Simulation summary

HSE06 gives V_O–H_i in monoclinic hafnium oxide (charge -2, spin 1/2, on the O site with 4 Hf at a mean 2.20 Å, about C1 symmetry, nucleus: Hf with 1 H at 2.05 Å and 6 O at 2.06 to 2.28 Å, 3.22 Å from the atom with the most spin) (remark: hardly checked against measurements for such a metal; the orbital term is left out, and may be large; the isotropic part lacks core polarization) an isotropic ¹⁷⁷Hf hyperfine coupling a of 16.3 MHz and an axial ¹⁷⁷Hf hyperfine coupling b (A∥ = a + 2b) of 3.68 MHz.